Formula  Case  Functional  Remark  Result
thermal ALD of CuAl2 on Al/Cu-terminated θ-CuAl2(101) from Cu(dmap)2, then AlCl3, then H2  doses: 10 Pa for 2 s then 100 Pa for 10 s then 100 Pa for 10 s, with 5 s purges, dmap: 1-dimethylamino-2-propoxide  a mean-field microkinetic model on rev-vdW-DF2 (worse than guessing on published processes)  this model missed its lab check; the precursor already loosens a ligand as it lands; the model has no sink for the precursor's carbon, so any that stays limits growth; saturation is unsure, as dense layers rebuild the surface; no growth of CuAl2; that may be false, as this functional puts deposition too far uphill  net Al GPC at 400 °C 0.00 atoms/nm²; net Cu GPC at 400 °C 0.0081 atoms/nm²
thermal ALD of CoAl on Al/Co-terminated CoAl(110) from Co(tmeda)Cl2, then Al(C2H5)3  doses: 10 Pa for 2 s then 100 Pa for 10 s, with 5 s purges, tmeda: tetramethylethylenediamine  a mean-field microkinetic model on RPBE//rev-vdW-DF2 (worse than guessing on published processes)  this model missed its lab check; the model has no sink for the precursor's carbon, so any that stays limits growth; no growth of CoAl, with solid C favoured; that may be false, as this functional puts deposition too far uphill  net Al GPC at 100 °C 0.00 atoms/nm²; net Co GPC at 100 °C 0.00 atoms/nm²; net Al GPC at 200 °C 0.00 atoms/nm²; net Co GPC at 200 °C 0.00 atoms/nm²
thermal ALD of Ni2Al3 on Al-terminated Ni2Al3(10-11) from Ni(CH2CHCH2)Cp, then Al(CH3CH(CH2)CH3)3  doses: 10 Pa for 2 s then 100 Pa for 10 s, with 5 s purges  a mean-field microkinetic model on optB88-vdW//rev-vdW-DF2 (worse than guessing on published processes)  this model missed its lab check; growth from the precursor alone may be false; the model has no sink for the precursor's carbon, so any that stays limits growth; no growth of Ni2Al3, with solid C favoured; that may be false, as this functional puts deposition too far uphill; the co-reactant alone keeps depositing its own metal  net Al GPC at 200 °C 0.00 atoms/nm²; net Ni GPC at 200 °C 0.00 atoms/nm²; net Al GPC at 300 °C 0.00 atoms/nm²; net Ni GPC at 300 °C 0.00 atoms/nm²; net Al GPC at 400 °C 0.085 atoms/nm²; net Ni GPC at 400 °C 0.00 atoms/nm²
thermal ALD of ZrAl3 on Al-terminated D023-ZrAl3(110) from ZrCpCl3, then Al(CH3CH(CH2)CH3)3  doses: 10 Pa for 2 s then 100 Pa for 10 s, with 5 s purges  a mean-field microkinetic model on optB88-vdW//rev-vdW-DF2 (worse than guessing on published processes)  this model missed its lab check; the model has no sink for the precursor's carbon, so any that stays limits growth; no growth of ZrAl3; that may be false, as this functional puts deposition too far uphill; the co-reactant alone keeps depositing its own metal  net Al GPC at 100 °C 0.00 atoms/nm²; net Zr GPC at 100 °C 0.00 atoms/nm²